Computed values

Calculations on a hydrogen interstitial next to a magnesium dopant on an aluminum site in alpha-alumina (R-3c, No. 167) (overall spin moment 0 μB when the defect charge is 0, 1 μB when it is -1, metastable arrangement when it is 0) with HISS (remark: one charge is never the lowest (negative U); one vibration describes it poorly; such values missed their lab check) yield a Huang–Rhys factor S for relaxation in charge state 0 from the geometry of charge state -1 of 29, an effective vibrational quantum ħΩ at charge 0 along the generalized coordinate Q between charge states 0 and -1 of 167 meV and an effective vibrational quantum ħΩ at charge -1 along the generalized coordinate Q between charge states 0 and -1 of 72 meV. Calculations on Mg on Hf's site next to interstitial H in HfZrO4 (Pc) (net spin 0 μB at charge +1 and 1 μB at charge 0) with HISS (remark: one charge is never the lowest (negative U); one vibration describes it poorly; from an extrapolated curve; such values missed their lab check) yield a Huang–Rhys factor S for relaxation in charge state +1 from the geometry of charge state 0 of 47 and a Huang–Rhys factor S for relaxation in charge state 0 from the geometry of charge state +1 of 130. With r²SCAN, we obtain for a gold dopant on a zirconium site in monoclinic zirconia (P21/c, No. 14) (overall spin moment 1 μB when the defect charge is -2, 0 μB when it is -3, metastable arrangement when it is -2) (remark: it has rearranged away from the named sites; one vibration describes it poorly; such values missed their lab check) a Huang–Rhys factor S for relaxation in charge state -2 from the geometry of charge state -3 of 74, an effective vibrational quantum ħΩ at charge -2 along the generalized coordinate Q between charge states -2 and -3 of 16 meV, a Huang–Rhys factor S for relaxation in charge state -3 from the geometry of charge state -2 of 75 and an effective vibrational quantum ħΩ at charge -3 along the generalized coordinate Q between charge states -2 and -3 of 19 meV. With HISS, we obtain for the tellurium vacancy in cadmium telluride (total magnetic moment 1 μB for q = +1 and 0 μB for q = 0) (remark: one charge is never the lowest (negative U); one vibration describes it poorly; such values missed their lab check) a Huang–Rhys factor S for relaxation in charge state +1 from the geometry of charge state 0 of 150, an effective vibrational quantum ħΩ at charge +1 along the generalized coordinate Q between charge states +1 and 0 of 5 meV, a Huang–Rhys factor S for relaxation in charge state 0 from the geometry of charge state +1 of 86 and an effective vibrational quantum ħΩ at charge 0 along the generalized coordinate Q between charge states +1 and 0 of 14 meV. Calculations on As on Si's site next to Sb on Si's site in diamond cubic Si (Fd-3m) (net spin 1 μB at charge +1 and 0 μB at charge 0) with r²SCAN (remark: it has rearranged away from the named sites; the pair isn't bound at some charges; one vibration describes it poorly; from an extrapolated curve; such values missed their lab check) yield a Huang–Rhys factor S for relaxation in charge state 0 from the geometry of charge state +1 of 15. Calculations on a magnesium dopant on a germanium site in alpha-quartz germanium dioxide (P3121, No. 152) (overall spin moment 0 μB when the defect charge is 0, 1 μB when it is -1, metastable arrangement when it is -1) with HSE06 (remark: it has rearranged away from the named sites; one vibration describes it poorly; such values missed their lab check) yield a Huang–Rhys factor S for relaxation in charge state 0 from the geometry of charge state -1 of 89, an effective vibrational quantum ħΩ at charge 0 along the generalized coordinate Q between charge states 0 and -1 of 25 meV, an effective vibrational quantum ħΩ at charge -1 along the generalized coordinate Q between charge states 0 and -1 of 28 meV and a PL band width W(0 K) for hole capture by the -1 state of 0.58 eV. With HISS, we obtain for the oxygen self-interstitial next to a hydrogen interstitial in β-gallium oxide (C2/m, No. 12) (total magnetic moment 0 μB for q = +1 and 1 μB for q = 0) (remark: a lower electronic state was found; one charge is never the lowest (negative U); one vibration describes it poorly; such values missed their lab check) a Huang–Rhys factor S for relaxation in charge state +1 from the geometry of charge state 0 of 78, an effective vibrational quantum ħΩ at charge +1 along the generalized coordinate Q between charge states +1 and 0 of 47 meV and an effective vibrational quantum ħΩ at charge 0 along the generalized coordinate Q between charge states +1 and 0 of 45 meV. Calculations on a hydrogen interstitial next to a magnesium dopant on a hafnium site in monoclinic hafnium oxide (P21/c, No. 14) (total magnetic moment 0 μB for q = +1 and 1 μB for q = 0) with HSE06 (remark: one charge is never the lowest (negative U); one vibration describes it poorly; from an extrapolated curve; such values missed their lab check) yield a Huang–Rhys factor S for relaxation in charge state +1 from the geometry of charge state 0 of 40 and a Huang–Rhys factor S for relaxation in charge state 0 from the geometry of charge state +1 of 140. Calculations on Mg on In's site next to a vacancy of In in bixbyite In2O3 (Ia-3) (on the In site with 6 O neighbours at a mean 2.18 Å and the In site with 6 O neighbours at a mean 2.19 Å, net spin 0 μB at charge -2 and 1 μB at charge -3, in a metastable form at charge -2) with r²SCAN (remark: one charge is never the lowest (negative U); a lower electronic state was found; the pair isn't bound at some charges; one vibration describes it poorly; such values missed their lab check) yield a Huang–Rhys factor S for relaxation in charge state -2 from the geometry of charge state -3 of 20, an effective vibrational quantum ħΩ at charge -2 along the generalized coordinate Q between charge states -2 and -3 of 50 meV and an effective vibrational quantum ħΩ at charge -3 along the generalized coordinate Q between charge states -2 and -3 of 32 meV. With HISS, we obtain for a hydrogen interstitial next to a substitutional aluminum atom in cubic diamond (carbon) (total magnetic moment 0 μB for q = 0 and 1 μB for q = -1) (remark: the pair isn't bound at some charges; one vibration describes it poorly; from an extrapolated curve; such values missed their lab check) a Huang–Rhys factor S for relaxation in charge state -1 from the geometry of charge state 0 of 30. Calculations on Al on Si's site next to interstitial F in alpha-quartz SiO2 (P3221) (net spin 1 μB at charge -1 and 0 μB at charge -2) with DD-r2SCAN (remark: it has rearranged away from the named sites; the pair isn't bound at some charges; one vibration describes it poorly; such values missed their lab check) yield a Huang–Rhys factor S for relaxation in charge state -1 from the geometry of charge state -2 of 80, an effective vibrational quantum ħΩ at charge -1 along the generalized coordinate Q between charge states -1 and -2 of 19 meV, a Huang–Rhys factor S for relaxation in charge state -2 from the geometry of charge state -1 of 84, an effective vibrational quantum ħΩ at charge -2 along the generalized coordinate Q between charge states -1 and -2 of 22 meV, a full width at half maximum of the emission band at 0 K for electron capture at charge -1 of 0.55 eV and a PL band width W(0 K) for hole capture by the -2 state of 0.54 eV. With HISS, we obtain for Si on C's site next to a vacancy of C in 4H-SiC (P63mc) (on the quasi-cubic site of C and the quasi-cubic site of C, net spin 1 μB at charge -1 and 0 μB at charge -2) (remark: the same atoms are lower as another defect; it has rearranged away from the named sites; one vibration describes it poorly; such values missed their lab check) a Huang–Rhys factor S for relaxation in charge state -1 from the geometry of charge state -2 of 13, an effective vibrational quantum ħΩ at charge -1 along the generalized coordinate Q between charge states -1 and -2 of 41 meV, a Huang–Rhys factor S for relaxation in charge state -2 from the geometry of charge state -1 of 28 and an effective vibrational quantum ħΩ at charge -2 along the generalized coordinate Q between charge states -1 and -2 of 33 meV. Calculations on a phosphorus dopant on an oxygen site in zinc oxide (overall spin moment 0 μB when the defect charge is +3, 1 μB when it is +2, metastable arrangement when it is +3) with r²SCAN (remark: the same atoms are lower as another defect; it has rearranged away from the named sites; one charge is never the lowest (negative U); one vibration describes it poorly; from an extrapolated curve; such values missed their lab check) yield a Huang–Rhys factor S for relaxation in charge state +3 from the geometry of charge state +2 of 47 and a Huang–Rhys factor S for relaxation in charge state +2 from the geometry of charge state +3 of 49. Calculations on a phosphorus dopant on a selenium site in zinc selenide (total magnetic moment 0 μB for q = +1 and 1 μB for q = 0) with r²SCAN (remark: one vibration describes it poorly; one charge would lose its carrier to a band; from an extrapolated curve; such values missed their lab check) yield a Huang–Rhys factor S for relaxation in charge state +1 from the geometry of charge state 0 of 27. Calculations on a hydrogen interstitial in zinc-blende ZnS (total magnetic moment 0 μB for q = +1 and 1 μB for q = 0) with DD-r2SCAN (remark: a lower electronic state was found; one charge is never the lowest (negative U); one vibration describes it poorly; from an extrapolated curve; such values missed their lab check) yield a Huang–Rhys factor S for relaxation in charge state 0 from the geometry of charge state +1 of 56. With HSE06, we obtain for a hafnium dopant on a silicon site next to a carbon dopant on a silicon site in beta-silicon nitride (P63/m, No. 176) (total magnetic moment 1 μB for q = -1 and 0 μB for q = -2) (remark: it has rearranged away from the named sites; one vibration describes it poorly; such values missed their lab check) a Huang–Rhys factor S for relaxation in charge state -1 from the geometry of charge state -2 of 40, an effective vibrational quantum ħΩ at charge -1 along the generalized coordinate Q between charge states -1 and -2 of 74 meV, a Huang–Rhys factor S for relaxation in charge state -2 from the geometry of charge state -1 of 29 and an effective vibrational quantum ħΩ at charge -2 along the generalized coordinate Q between charge states -1 and -2 of 54 meV.